Relaxed structures from a DFT study of S on C's site at the 90° Shockley partial in C (Fd-3m)

They can include metastable forms and reference structures, such as a clean host or a free molecule. Learned potentials proposed many of the starting structures, and made any amorphous part.

The defect in the dipole's cell (C575S), relaxed in r2SCAN:
576
Lattice="12.3639 -12.4029 0.0097 13.8274 12.4029 -0.0127 0 0 10.0687" pbc="T T T"
C 12.929 -10.568 0.012
C 14.339 -10.036 0.015
C 9.914 -8.522 0.007
C 14.278 -8.493 0.012
C 11.365 -7.992 0.01
C 15.7 -7.962 0.01
C 6.919 -6.47 0.009
C 11.34 -6.44 0.01
C 15.685 -6.438 0.011
C 12.797 -5.925 0.012
C 17.123 -5.934 0.005
C 12.816 -4.38 0.013
C 17.134 -4.421 0.013
C 5.402 -3.851 0.003
C 14.28 -3.874 0.014
C 18.574 -3.947 0.024
C 9.895 -3.844 0.008
C 18.593 -2.441 0.032
C 9.957 -2.289 0.012
C 14.345 -2.332 0.017
C 2.364 -1.815 0.012
C 11.473 -1.79 0.013
C 15.811 -1.834 0.018
C 15.94 -0.286 0.018
C 2.201 -0.247 0.029
C 11.623 -0.244 0.024
C 17.445 0.185 0.004
C 0.716 0.265 0.01
C 4.982 0.317 0.045
C 13.105 0.26 0.015
C 17.665 1.724 0.003
C 13.248 1.806 0.014
C 4.835 1.893 0.007
C 8.997 1.931 0.021
C 19.252 2.178 0.02
C 14.738 2.313 0.013
C 23.814 2.332 -0.005
C 10.429 2.378 0.01
C 19.269 3.791 0.006
C 10.485 3.903 0.007
C 14.814 3.858 0.009
C 20.758 4.339 0
C 11.932 4.397 0.005
C 16.301 4.361 0.009
C 11.955 5.929 0.002
C 16.319 5.919 0.004
C 7.637 5.951 -0.002
C 9.079 6.441 0.008
C 13.401 6.441 0
C 17.79 6.438 0.003
C 9.075 7.953 0.014
C 13.385 7.983 -0.005
C 17.769 8.006 -0.003
C 14.823 8.505 -0.005
C 14.76 10.052 -0.007
C 20.025 -2.026 0.058
S 20.111 -0.329 0.221
C 8.774 0.448 0.177
C 7.273 0.458 0.844
C 21.97 -0.408 1.105
C 6.946 1.945 1.14
C 7.661 -3.816 1.234
C 7.673 -2.234 1.205
C 22.108 -1.914 1.24
C 24.752 0.248 1.238
C 5.482 4.459 1.233
C 12.593 10.036 1.243
C 14.006 10.568 1.248
C 13.863 12.139 1.247
C 10.755 -10.585 1.262
C 12.179 -10.05 1.268
C 12.11 -8.504 1.268
C 16.425 -8.469 1.263
C 9.149 -8.029 1.267
C 13.545 -7.982 1.27
C 9.128 -6.452 1.264
C 13.523 -6.441 1.27
C 17.84 -6.439 1.258
C 19.284 -5.955 1.268
C 6.179 -5.944 1.268
C 10.602 -5.927 1.269
C 14.967 -5.927 1.27
C 19.285 -4.457 1.28
C 6.17 -4.351 1.258
C 10.615 -4.367 1.27
C 14.985 -4.394 1.273
C 20.718 -3.958 1.306
C 12.099 -3.862 1.273
C 16.433 -3.899 1.274
C 16.485 -2.364 1.28
C 20.707 -2.45 1.332
C 3.133 -2.322 1.272
C 12.164 -2.315 1.276
C 17.929 -1.893 1.295
C 4.592 -1.762 1.282
C 13.65 -1.81 1.276
C 9.261 -1.741 1.253
C 13.775 -0.263 1.277
C 18.005 -0.326 1.313
C 4.439 -0.199 1.342
C 9.513 -0.19 1.316
C 15.254 0.239 1.274
C 2.897 0.292 1.301
C 10.968 0.282 1.29
C 11.098 1.832 1.274
C 15.43 1.784 1.273
C 2.716 1.855 1.267
C 21.543 2.216 1.268
C 12.561 2.33 1.272
C 16.963 2.277 1.275
C 4.103 2.404 1.259
C 8.326 2.477 1.25
C 17.026 3.832 1.269
C 21.492 3.813 1.258
C 12.634 3.872 1.266
C 8.346 3.962 1.259
C 18.527 4.327 1.272
C 9.784 4.428 1.263
C 14.101 4.38 1.265
C 9.799 5.94 1.264
C 14.125 5.925 1.26
C 18.534 5.917 1.261
C 11.236 6.443 1.259
C 15.586 6.44 1.26
C 11.224 7.971 1.254
C 15.567 7.993 1.256
C 12.65 8.495 1.251
C 17.022 8.525 1.256
C 19.883 1.703 1.361
C 19.439 0.165 1.663
C 7.37 -0.158 2.318
C 22.519 0.208 2.435
C 6.207 2.471 2.436
C 12.931 -10.568 2.526
C 14.34 -10.034 2.532
C 9.909 -8.527 2.523
C 14.279 -8.494 2.528
C 11.362 -7.995 2.525
C 15.701 -7.968 2.526
C 6.918 -6.467 2.526
C 11.338 -6.443 2.527
C 15.685 -6.443 2.527
C 8.391 -5.926 2.52
C 12.796 -5.927 2.528
C 17.121 -5.939 2.523
C 12.815 -4.382 2.531
C 17.131 -4.43 2.531
C 8.394 -4.341 2.512
C 18.569 -3.964 2.535
C 14.277 -3.876 2.532
C 5.433 -3.821 2.522
C 9.889 -3.838 2.528
C 22.821 -2.398 2.511
C 9.94 -2.279 2.535
C 14.341 -2.335 2.535
C 5.392 -2.221 2.514
C 2.355 -1.818 2.525
C 11.465 -1.787 2.54
C 15.799 -1.839 2.538
C 7.02 -1.699 2.452
C 15.905 -0.288 2.54
C 24.056 -0.29 2.476
C 2.195 -0.246 2.534
C 17.348 0.179 2.54
C 0.719 0.264 2.515
C 13.102 0.261 2.546
C 13.248 1.807 2.534
C 22.348 1.765 2.497
C 4.81 1.942 2.526
C 8.965 1.879 2.52
C 14.737 2.314 2.532
C 23.806 2.323 2.504
C 10.414 2.355 2.528
C 10.477 3.892 2.522
C 14.814 3.86 2.526
C 6.203 3.967 2.474
C 20.755 4.346 2.523
C 11.929 4.39 2.522
C 16.301 4.365 2.525
C 7.632 4.455 2.51
C 11.953 5.925 2.518
C 16.321 5.924 2.519
C 7.638 5.955 2.521
C 9.081 6.44 2.526
C 13.399 6.439 2.517
C 17.796 6.446 2.518
C 9.077 7.947 2.536
C 13.383 7.981 2.511
C 17.78 8.023 2.513
C 10.499 8.473 2.513
C 14.821 8.503 2.511
C 14.757 10.05 2.507
C 11.852 10.549 2.496
C 18.578 -2.48 2.553
C 11.613 -0.243 2.556
C 8.821 0.318 2.557
C 17.632 1.74 2.563
C 19.237 2.248 2.598
C 19.257 3.818 2.555
C 19.955 -1.94 2.653
C 5.033 0.446 2.697
C 19.6 -0.458 3.02
C 6.522 0.454 3.377
C 18.104 -0.455 3.674
C 21.954 -0.319 3.718
C 24.749 0.246 3.744
C 6.85 1.934 3.672
C 10.75 -10.589 3.775
C 12.178 -10.053 3.782
C 12.108 -8.506 3.785
C 16.424 -8.464 3.789
C 9.161 -8.01 3.783
C 13.544 -7.983 3.787
C 9.136 -6.444 3.78
C 13.523 -6.442 3.787
C 17.843 -6.438 3.778
C 6.178 -5.942 3.785
C 10.605 -5.923 3.784
C 14.966 -5.929 3.787
C 19.284 -5.949 3.789
C 6.17 -4.353 3.779
C 10.619 -4.366 3.786
C 14.983 -4.399 3.791
C 19.29 -4.447 3.798
C 20.726 -3.96 3.81
C 12.101 -3.861 3.789
C 16.428 -3.907 3.791
C 7.657 -3.817 3.77
C 20.716 -2.456 3.838
C 16.475 -2.385 3.798
C 3.123 -2.331 3.778
C 12.169 -2.316 3.793
C 7.665 -2.231 3.753
C 17.905 -1.94 3.792
C 22.092 -1.892 3.762
C 4.56 -1.763 3.777
C 13.655 -1.809 3.794
C 9.222 -1.741 3.813
C 13.785 -0.262 3.801
C 4.291 -0.192 3.838
C 15.261 0.241 3.797
C 2.847 0.286 3.802
C 10.918 0.289 3.826
C 11.089 1.833 3.794
C 15.427 1.789 3.796
C 2.712 1.859 3.784
C 12.56 2.328 3.79
C 16.946 2.29 3.796
C 21.59 2.294 3.785
C 4.103 2.42 3.786
C 8.291 2.395 3.761
C 17.02 3.844 3.789
C 21.527 3.848 3.777
C 8.329 3.924 3.768
C 12.634 3.872 3.783
C 9.775 4.408 3.778
C 14.101 4.379 3.783
C 18.52 4.353 3.794
C 5.485 4.456 3.754
C 9.794 5.927 3.779
C 14.125 5.924 3.777
C 18.529 5.927 3.782
C 11.236 6.435 3.774
C 15.585 6.439 3.777
C 11.226 7.961 3.768
C 15.566 7.991 3.771
C 12.651 8.492 3.766
C 17.018 8.521 3.77
C 12.596 10.035 3.758
C 14.01 10.567 3.762
C 13.87 12.137 3.753
C 9.366 -0.194 3.863
C 20.129 1.731 3.857
C 20.502 0.18 3.987
C 6.429 -0.177 4.831
C 12.932 -10.568 5.044
C 14.341 -10.036 5.048
C 9.915 -8.523 5.042
C 14.28 -8.492 5.046
C 11.365 -7.992 5.044
C 15.702 -7.96 5.045
C 6.92 -6.464 5.044
C 11.34 -6.44 5.044
C 15.688 -6.434 5.045
C 8.394 -5.928 5.037
C 12.798 -5.925 5.046
C 17.129 -5.928 5.04
C 12.816 -4.38 5.048
C 17.145 -4.409 5.049
C 8.4 -4.35 5.028
C 14.282 -3.873 5.05
C 5.402 -3.85 5.037
C 9.895 -3.843 5.043
C 22.833 -2.422 5.017
C 5.344 -2.293 5.027
C 9.957 -2.288 5.047
C 2.365 -1.815 5.045
C 11.473 -1.79 5.05
C 6.797 -1.725 4.963
C 15.975 -0.289 5.029
C 24.101 -0.289 4.998
C 17.515 0.19 5.002
C 22.652 0.188 4.96
C 0.721 0.264 5.041
C 17.683 1.738 5.025
C 22.379 1.761 5.028
C 4.835 1.893 5.041
C 23.817 2.329 5.029
C 10.429 2.378 5.045
C 6.208 2.451 4.969
C 19.265 3.817 5.046
C 10.485 3.903 5.041
C 14.814 3.859 5.045
C 6.198 3.957 5.003
C 20.758 4.35 5.036
C 7.631 4.445 5.025
C 11.932 4.396 5.04
C 16.3 4.365 5.045
C 7.638 5.948 5.032
C 11.956 5.928 5.035
C 16.318 5.921 5.039
C 9.082 6.433 5.039
C 13.401 6.441 5.034
C 17.788 6.444 5.038
C 9.08 7.939 5.045
C 13.386 7.981 5.028
C 17.768 8.009 5.031
C 10.506 8.461 5.021
C 14.824 8.505 5.029
C 14.762 10.051 5.026
C 11.863 10.542 5.01
C 18.592 -3.925 5.058
C 18.628 -2.398 5.07
C 14.348 -2.33 5.053
C 20.079 -1.939 5.129
C 15.817 -1.834 5.051
C 2.204 -0.247 5.061
C 11.623 -0.244 5.062
C 4.983 0.317 5.08
C 13.107 0.26 5.054
C 13.249 1.806 5.051
C 8.996 1.93 5.055
C 19.256 2.235 5.06
C 14.738 2.314 5.05
C 8.773 0.448 5.212
C 20.41 -0.45 5.39
C 7.273 0.458 5.879
C 21.925 -0.448 6.106
C 7.673 -2.233 6.24
C 6.946 1.945 6.175
C 10.766 -10.585 6.291
C 12.186 -10.049 6.299
C 12.113 -8.503 6.301
C 16.426 -8.468 6.297
C 9.153 -8.026 6.299
C 13.547 -7.98 6.303
C 9.13 -6.45 6.298
C 13.526 -6.438 6.304
C 17.842 -6.437 6.292
C 19.284 -5.953 6.302
C 6.18 -5.94 6.303
C 10.603 -5.926 6.303
C 14.971 -5.923 6.304
C 19.292 -4.452 6.311
C 10.617 -4.365 6.304
C 14.991 -4.389 6.307
C 6.17 -4.349 6.293
C 20.729 -3.98 6.327
C 12.101 -3.86 6.307
C 16.443 -3.889 6.307
C 7.661 -3.815 6.269
C 20.735 -2.496 6.348
C 16.503 -2.352 6.31
C 3.133 -2.322 6.307
C 12.168 -2.313 6.311
C 17.955 -1.871 6.316
C 22.129 -1.947 6.273
C 4.592 -1.762 6.316
C 13.658 -1.807 6.311
C 9.261 -1.74 6.288
C 13.794 -0.263 6.308
C 18.093 -0.319 6.294
C 15.295 0.241 6.301
C 24.769 0.245 6.261
C 2.898 0.292 6.335
C 10.969 0.283 6.325
C 19.903 1.699 6.338
C 11.099 1.833 6.309
C 15.446 1.783 6.305
C 2.717 1.856 6.301
C 21.552 2.216 6.289
C 12.562 2.33 6.308
C 16.977 2.274 6.306
C 4.103 2.404 6.293
C 8.326 2.476 6.285
C 17.031 3.834 6.302
C 21.5 3.817 6.289
C 12.635 3.873 6.301
C 8.346 3.961 6.294
C 18.528 4.342 6.306
C 9.785 4.426 6.297
C 14.102 4.38 6.301
C 5.482 4.461 6.267
C 9.801 5.935 6.298
C 14.125 5.925 6.295
C 18.533 5.924 6.297
C 11.238 6.44 6.293
C 15.586 6.44 6.295
C 11.228 7.965 6.287
C 15.568 7.993 6.291
C 12.653 8.491 6.284
C 17.022 8.526 6.291
C 12.599 10.031 6.275
C 14.01 10.566 6.28
C 13.871 12.138 6.275
C 4.44 -0.199 6.376
C 9.513 -0.19 6.351
C 19.549 0.156 6.419
C 7.37 -0.158 7.353
C 22.588 0.197 7.443
C 8.395 -4.341 7.546
C 22.837 -2.409 7.542
C 5.392 -2.221 7.549
C 7.02 -1.699 7.487
C 24.081 -0.29 7.489
C 0.722 0.265 7.548
C 22.379 1.766 7.514
C 23.819 2.327 7.53
C 6.206 2.471 7.471
C 6.203 3.967 7.508
C 7.632 4.456 7.544
C 13.384 7.98 7.546
C 17.78 8.024 7.549
C 10.506 8.466 7.547
C 14.822 8.503 7.547
C 14.758 10.05 7.542
C 11.864 10.545 7.527
C 12.933 -10.567 7.56
C 14.342 -10.033 7.566
C 9.916 -8.524 7.555
C 14.28 -8.492 7.562
C 11.366 -7.992 7.559
C 15.703 -7.966 7.56
C 6.921 -6.466 7.559
C 11.341 -6.44 7.56
C 15.688 -6.439 7.561
C 8.393 -5.925 7.554
C 12.799 -5.924 7.562
C 17.125 -5.933 7.556
C 12.818 -4.38 7.564
C 17.139 -4.419 7.564
C 14.284 -3.871 7.565
C 18.578 -3.943 7.566
C 5.433 -3.821 7.557
C 9.89 -3.837 7.563
C 18.606 -2.442 7.577
C 9.941 -2.278 7.569
C 14.352 -2.329 7.567
C 20.022 -1.951 7.609
C 2.356 -1.817 7.559
C 11.467 -1.786 7.573
C 15.821 -1.83 7.569
C 15.956 -0.282 7.568
C 2.196 -0.246 7.568
C 11.617 -0.243 7.588
C 17.445 0.19 7.578
C 8.82 0.318 7.591
C 13.113 0.261 7.576
C 17.668 1.736 7.589
C 13.253 1.806 7.566
C 4.81 1.943 7.56
C 8.965 1.88 7.554
C 19.262 2.244 7.589
C 14.745 2.311 7.564
C 10.414 2.355 7.563
C 19.266 3.816 7.573
C 10.477 3.893 7.558
C 14.817 3.858 7.559
C 20.761 4.349 7.553
C 11.929 4.39 7.558
C 16.305 4.362 7.559
C 11.953 5.924 7.553
C 16.322 5.923 7.554
C 7.639 5.955 7.554
C 9.084 6.435 7.56
C 13.4 6.439 7.552
C 17.797 6.446 7.554
C 9.083 7.937 7.565
C 19.904 -0.473 7.705
C 5.032 0.446 7.732
C 6.521 0.454 8.411
C 20.643 0.225 8.619
C 22.027 -0.315 8.719
C 6.85 1.934 8.706
C 10.753 -10.587 8.807
C 12.179 -10.052 8.817
C 12.109 -8.505 8.819
C 16.424 -8.463 8.823
C 9.165 -8.006 8.816
C 13.545 -7.982 8.821
C 9.139 -6.443 8.814
C 13.524 -6.441 8.821
C 17.843 -6.437 8.811
C 6.179 -5.945 8.819
C 10.607 -5.921 8.818
C 14.967 -5.927 8.821
C 19.284 -5.947 8.82
C 6.17 -4.354 8.813
C 10.62 -4.365 8.819
C 14.986 -4.396 8.823
C 19.288 -4.444 8.828
C 20.728 -3.962 8.834
C 12.103 -3.86 8.822
C 16.432 -3.901 8.824
C 7.657 -3.817 8.804
C 20.725 -2.459 8.84
C 16.488 -2.375 8.829
C 3.123 -2.331 8.813
C 12.172 -2.315 8.826
C 7.665 -2.231 8.787
C 17.931 -1.907 8.834
C 22.108 -1.894 8.79
C 4.56 -1.764 8.812
C 13.66 -1.808 8.825
C 9.222 -1.741 8.847
C 18.078 -0.422 8.829
C 13.793 -0.261 8.828
C 15.276 0.242 8.826
C 24.757 0.248 8.775
C 2.846 0.286 8.838
C 20.169 1.727 8.778
C 11.09 1.833 8.827
C 15.436 1.786 8.826
C 2.711 1.859 8.819
C 12.561 2.328 8.822
C 16.958 2.282 8.827
C 21.609 2.304 8.797
C 4.102 2.42 8.82
C 8.291 2.396 8.795
C 17.025 3.836 8.822
C 8.329 3.925 8.803
C 12.634 3.872 8.817
C 21.536 3.851 8.806
C 18.525 4.338 8.823
C 9.775 4.41 8.814
C 14.102 4.378 8.816
C 5.485 4.456 8.787
C 9.794 5.929 8.816
C 14.125 5.923 8.812
C 18.532 5.92 8.815
C 11.236 6.436 8.811
C 15.586 6.437 8.811
C 11.226 7.962 8.805
C 15.566 7.99 8.806
C 12.652 8.492 8.802
C 17.018 8.521 8.806
C 12.598 10.036 8.794
C 14.011 10.568 8.798
C 13.872 12.139 8.788
C 4.29 -0.192 8.873
C 9.367 -0.194 8.896
C 10.919 0.289 8.858
C 6.429 -0.178 9.865
C 6.797 -1.725 9.997
C 24.105 -0.282 10.033
C 22.658 0.202 10.001
C 6.208 2.451 10.003
C 6.198 3.958 10.037
C 11.86 10.547 10.047
C 8.394 -5.931 10.071
C 8.399 -4.352 10.063
C 22.827 -2.41 10.053
C 5.344 -2.294 10.062
C 22.375 1.764 10.061
C 7.631 4.447 10.059
C 10.501 8.47 10.059
